Calculated properties

Compound, Symmetry, Case, Theory, Remark, Result
Ge3 Mo1 Nb4, I4/mcm, -, GGA-PBEsol, -, bulk modulus 205 GPa
ordered Hf1.5Zr0.5Rh, P4mm, -, r2SCAN meta-GGA, -, lattice constant a 3.260 Å; lattice constant c 10.59 Å
Al2 Te6 Zn3, R3, -, r2SCAN meta-GGA, -, hole mass (harmonic mean over directions) 0.635 m_e
Sc3HfSn2C2, P3m1, "(11-20) surface, 6.7 Å film", r2SCAN meta-GGA, -, density of states within about 0.2 eV of the Fermi level 0.438 states/eV per atom
K2CuVS4, Fddd, "Cl substituting for S, 1 in 16", PBE0, -, computed widest gap near the Fermi level 2.877 eV; computed gap between filled and empty levels 2.877 eV; net spin moment of the cell 1 μB; largest spin moment on one atom 0.953 μB
Ge3 S2 Se1, P21/m, "Te at the S position (site 2 of 2), 1 in 8", MACE-MPA-0 (machine-learned potential), doubtful: it includes the strain energy of another functional's geometry, substitution energy 0.50 eV
Mg2C3, Pnnm, "Ni substituting for C (2-fold site), 1 in 24", DD-RSH-CAM, doubtful, computed widest gap near the Fermi level 1.635 eV
At1 Co1 O6 Pb1, P312, "(11-20)-oriented surface, 7.8 Å film", r²SCAN+rVV10, -, magnetic moment 0.15 μB/atom